Computed values

Formula	Case	Functional	Remark	Most stable defect charge state at the valence-band edge of 4H-SiC [e]	Most stable charge state when EF lies at the CBM of 4H-SiC [e]
a Si dangling bond (backed by three C) with Sb in place of the Si near the interface of nitrided SiO2 on the polar faces of 4H-SiC	0.7 Å into the 4H-SiC from interface 1, the Si face, (0001), of 4H-SiC against nitrided SiO2	HISS	one site in one model; shallow levels aren't counted	1	0.00